At the r2SCAN level, melilite-type Er2Be2GeO7 shows a strongest Raman line of 866 cm-1, a strongest Raman line percent of area of 31, a strongest Raman line efficiency of 53 ×10⁻⁹ per cm per sr, a total Raman efficiency of 170 ×10⁻⁹ per cm per sr and a mean electronic permittivity of 3.52.